Calculated properties

Cd3 S1 Se1 Te1 (Cc, #9), Bi_Te center, substitution level 1/6 by DD-RSH-CAM (remark: doubtful: the run may have ended in a false, metastable or unconverged electronic or spin state) → calculated largest Eg near the Fermi energy 0.444 eV, calculated ε(lowest unoccupied) − ε(highest occupied) 0.000 eV, net spin magnetisation per cell 0.000 μ_B, maximum spin magnetic moment on a single atom 0.000 μ_B
Au7 Cu8 V1 (I4/mmm, #139), intermediate defect pair by LDA (remark: doubtful) → net spin magnetisation per cell 4.793 μ_B